DFT results

formula	symmetry	system	functional	remark	result
loss of one H atom from adsorbed NH2NH to the Ir(111) surface, leaving NHNH* and H*, at a fluorine precoverage of 13.6 atoms per nm²	-	in-plane cell area 1.03 nm²	RPBE//rev-vdW-DF2	not checked against measurements	reaction energy relative to isolated adsorbed species, without coadsorbate interactions 0.54 eV
amorphous Ga-Zn oxide (Ga:Zn = 2:1)	-	O atom (bonded to 3 Ga at 1.81 to 1.90 Å), defect-free, quenched sample 1	LAK on r2SCAN geometries	such values missed their lab check; a learned potential made the glass	oxygen-17 quadrupolar coupling C_Q 5.63 MHz
vapor-phase HI addition to MoO2I2 producing MoO(OH)I3	-	-	PW6B95-D3(BJ)//ωB97X-D3(BJ)	not checked against measurements	ΔH_rxn at 298 K -6.5 kJ/mol
amorphous In-Ga-Zn-O (In:Ga:Zn = 10:1:1)	-	O atom (bonded to 4 In at 2.12 to 2.43 Å), no defects, quench #1	HSE06 on r2SCAN geometries	such values missed their lab check; a learned potential made the glass	oxygen-17 quadrupolar coupling C_Q 2.19 MHz
hydroxylated α-cristobalite SiO2(101) surface with a single-silanol density of 4.9 OH/nm²	-	etch step (*O)3Si(OH) + HF(g) → (*O)2SiF(OH) + *OH (HF breaking the Si-O back bond, with a neighbouring group of the surface as the proton's relay), surface area of 1.63 nm² per cell	r2SCAN+rVV10	this method missed its lab check on barriers; a lower path may exist	Ea from the adsorbed state 2.06 eV; transition-state energy vs. reactants at infinite separation 1.34 eV; reverse barrier 1.18 eV
lithium aluminide	Fd-3m	Li randomly substituted for Al, c = 6.2/100 per lattice site, or 12% relative to Al sites only	GGA-PBEsol	-	DOS at EF 0.18 states/(eV atom)
SiCl2 adsorbed on the Rh(211) surface	-	-	rev-vdW-DF2	this method missed its lab check; some starts fell apart, so it may be short-lived	E_ads (negative if bound) -3.87 eV; formation energy relative to HCl(g), SiH4(g) and H2(g) -4.06 eV
gaseous FeF2(CO)4	-	name: tetracarbonyldifluoroiron	ωB97M-V//ωB97X-D3(BJ)	a ground state's spin is unsure	cation relaxation energy (E_relaxed − E_neutral geometry) -0.99 eV; change in anion energy upon optimization from the neutral structure (anion rearranges) -1.13 eV
monoclinic P21/c Hf0.5Zr0.5O2 with 9.38% cation-site Cd doping and 4.69% of O sites vacant for charge compensation	-	zero external stress, random alloy modelled by one Zr15Hf14Cd3O61 SQS	r2SCAN+rVV10	-	ECN of Cd 5.6; average bond length lav of Cd 2.265 Å; ECN of Hf 6.5; average bond length lav of Hf 2.119 Å; ECN of Zr 6.4; average bond length lav of Zr 2.130 Å
process SnF2Cl(g) + e⁻ → SnFCl(g) + F⁺(g) + 2e⁻	-	-	r2SCAN-D4//ωB97X-D3(BJ)	not checked against measurements	thermodynamic threshold (T = 0 K) 20.46 eV
clean Cu(111) surface	-	reaction Ru(EtCp)2 → C14H17Ru* + H* (by C-H scission; Ru(EtCp)2 = bis(ethylcyclopentadienyl)ruthenium) at a full inhibitor layer of 1-octanethiol (bound by OctSH → C8H17S* + ½ H2; 6.1 per nm²), supercell area 1.48 nm², p_gas = 10 Pa	transition-state theory on optB88-vdW//r2SCAN+rVV10	not checked against measurements; a structure isn't fully relaxed; a surface atom is drawn up, over an unknown barrier; from a constrained structure, not a true saddle; the final products' energy is unknown; with estimated vibrations	base-10 logarithm of the per-site net rate in s⁻¹ at 150 °C, assuming no competing reactions -102.9; base-10 logarithm of the per-site net rate in s⁻¹ at 250 °C, assuming no competing reactions -83.4; base-10 logarithm of the per-site net rate in s⁻¹ at 350 °C, assuming no competing reactions -70.0
C6F5⁺ + CF3 + 2e⁻ channel in electron ionization of gas-phase C7F8	-	parent molecule: octafluorotoluene	PBE0-D3(BJ)//ωB97X-D3(BJ)	a ground state's spin is unsure	thermodynamic threshold (T = 0 K) 13.93 eV
the gas-phase dissociative ionization e⁻ + AlMe(dmae) → Al(dmae) + CH3⁺ + 2 e⁻	-	dmae: 2-dimethylaminoethoxo	B2GP-PLYP-D3(BJ)//ωB97X-D3(BJ)	not checked against measurements	thermodynamic threshold (T = 0 K) 11.56 eV
a regular Al-O bond near the interface of amorphous Al2O3 on amorphous InGaZn4O7	-	0.9 Å into the amorphous Al2O3 from interface 1, total charge 0, reaction: Al-O + H2 → Al-H + H-O	RPBE	one path at one site in one model; not checked against measurements	ETS − E(site⁰) − E(H2, gas) 2.45 eV; final-state energy, EFS, with the bare neutral site and H2 in the gas phase as the energy zero 1.94 eV
3C-silicon carbide	-	O interstitial	HSE06 hybrid DFT	a further charge may be stable; a lower state may be missing; this method missed its lab check	only stable charge state q 0.00 e
gas-phase reaction SiMeCl3 → SiCl3 + Me	-	-	PBE0-D3(BJ)	-	bond strength as the dissociation enthalpy at T = 298 K 379.8 kJ/mol; ΔS of reaction at T = 298 K and p = 1 bar 165 J/(mol K)
layered h-GaN (constrained flat) with 16.7% Sc on the cation sublattice and the dopants successively filling adjacent c-planes	-	σ = 0, Ga40Sc8N48 supercell	HSE06 on r2SCAN+rVV10 geometries	not checked against measurements	valence-band maximum relative to that of the wurtzite phase, aligned at the anions 0.60 eV; LUMO level relative to the wurtzite phase's LUMO, aligned at the anions -0.30 eV
two-atom system of uncharged B and Mn in free space	-	lowest-lying state found, unrestricted orbitals	scalar-relativistic CCSD(T)	less sure, as one determinant describes the pair poorly; unlike r2SCAN's	number of excess majority-spin electrons at a distance of 1.5 Å 2
diffusion of the Co self-interstitial in bulk CoSi2	-	-	r2SCAN+rVV10	the same calculation in r2SCAN missed its lab check	E_mig 2.74 eV
β-silicon nitride	-	Se on the N site, 2c Wyckoff site, 3 Si neighbors, mean distance 1.73 Å	HSE06 hybrid DFT	-	nearest-neighbour Se–Si distance, charge state +2 2.25 Å; Se off-site displacement, q = +2 0.01 Å; nearest-neighbour Se–Si distance, charge state +1 2.18 Å; Se off-site displacement, q = +1 0.02 Å; nearest-neighbour Se–Si distance, charge state -1 2.14 Å; Se off-site displacement, q = -1 0.31 Å
the gas-phase reaction Ir(EtCp)(cod) → Ir(EtCp) + cod	-	cod: 1,5-cyclooctadiene	optB88-vdW//PBE0-D3(BJ)	not checked against measurements	enthalpy of reaction at 298 K 476.4 kJ/mol
Al(CH3)/CoAl(110), Al/Co-terminated surface	-	in-plane cell area 0.91 nm²	RPBE//rev-vdW-DF2	not checked against measurements	E_f per adsorbate at 8.8 nm⁻² (average, referenced to Al(s), CH4(g) and H2(g)) -0.22 eV
Li2AgPb	F-43m	r2SCAN structure	r2SCAN + spin-orbit coupling + Boltzmann transport with a constant mean free path	not checked against measurements	three-axis-averaged transverse orbital Δρ/ρ(0) at Bℓ = 100 T nm (ℓ the mean free path) 0.42 %; three-axis-averaged transverse orbital Δρ/ρ(0) at Bℓ = 1000 T nm (ℓ the mean free path) 21 %; three-axis-averaged longitudinal orbital magnetoresistance at Bλ = 100 T·nm 0.40 %; three-axis-averaged longitudinal orbital magnetoresistance at Bλ = 1000 T·nm 16 %
amorphous InGaZnO4 (a-InGaZnO4)	-	O atom (of a hydroxyl; neighbours Zn at 2.00 Å (which has 5 O), Zn at 2.07 Å (4 O), In at 2.16 Å (6 O); H at 0.994 Å; 0.99 Å from the defect) at interstitial H (charge +1; as a hydroxyl; nearest metals Zn at 2.3 Å, Zn at 2.4 Å, Zn at 2.5 Å, In at 2.5 Å and In at 2.7 Å)	LAK on r2SCAN geometries	such values missed their lab check; a learned potential made the glass	oxygen-17 quadrupolar coupling C_Q -4.43 MHz; ηQ 0.16
gas-phase electron–WOCl3 collision process yielding the WCl3⁺ fragment ion, a neutral O atom and 2 free electrons	-	-	CCSD(T)//ωB97X-D3(BJ)	not checked against measurements; some of this molecule's thresholds have a large triples correction; a ground state's spin is unsure	thermodynamic threshold (T = 0 K) 15.31 eV
I41/amd TiO2 (anatase) as a freestanding (112) slab 6 cation layers thick	-	uncapped, biaxial strain: -2%	PBEsol on r2SCAN+rVV10 geometries	not checked against measurements	E_surf (mean of both faces, relative to the equally strained crystal) 0.94 J/m^2; absolute value of the vacuum-level discontinuity across the film 0.00 eV
two-atom system of uncharged B and Br in free space	-	pair energy minus the sum of the isolated-atom energies, lowest state found	scalar-relativistic Hartree-Fock	not checked against measurements	E_int at R = 0.125 Å 8363.4 eV; E_int at R = 0.15 Å 6034.1 eV; E_int at R = 0.2 Å 3450.1 eV; E_int at R = 0.25 Å 2186.9 eV; E_int at R = 0.3 Å 1499.5 eV; E_int at R = 0.35 Å 1067.1 eV
beta-gallium oxide	-	gallium–oxygen divacancy, lowest-energy structure taken separately for each charge	DD-r2SCAN	the supercell may bias an open shell's anisotropy; not checked against measurements	lowest principal value of the force dipole tensor at defect charge q = 0 (positive when it dilates the crystal) -9.7 eV; median of the three elastic dipole tensor eigenvalues for the defect with charge 0 (positive when the crystal tends to expand) -5.9 eV; highest principal component of the elastic dipole tensor, P_max (charge state 0, positive for expansion of the host) 2.1 eV
reaction TaCl5(g) + 9 SiH2I2(g) → TaSi2(s) + 9/2 SiI4(g) + 5/2 SiCl2(g) + 9 H2(g)	-	-	CCSD(T) with measured sublimation enthalpies and rev-vdW-DF2's formation energy of the solid	-	heat of reaction at 298 K (ΔH) 1.55 eV
In-doped polar orthorhombic Hf0.5Zr0.5O2 (Pca2₁) with In on 12.5% of cation sites and charge-compensating vacancies on 3.12% of O sites	-	zero stress, single Hf14Zr14In4O62 SQS, single domain, axis 1 ∥ long axis, axis 3 ∥ P (fluorite reference)	r2SCAN+rVV10	not checked against measurements; functionals disagree widely	piezoelectric coefficient d33 -0.1 pm/V; film piezoelectric modulus d33,f under substrate clamping, along c -1.08 pm/V
the product complex of the gas-phase ligand exchange MoF6 + Zn(C2H5)2 → Mo(C2H5)F5 + Zn(C2H5)F	-	singlet	r2SCAN-D4//ωB97X-D3(BJ)	not checked against measurements	relative enthalpy at 298 K (vs. separated reactants) -100.1 kJ/mol
amorphous Al2O3 with 7.2 OH/nm²	-	reaction [C5H7O2]* + WCl5 → Cl* + [C5H7O2]WCl4 at a full inhibitor layer of acetylacetone (enol) (bound by Hacac + OH* → C5H7O2* + H2O; 3.6 per nm²), A = 1.11 nm² per cell	r2SCAN+rVV10	not checked against measurements; one patch of a glass that a learned potential made; the slab has a lower form	E(separated products) − E(separated reactants) -0.31 eV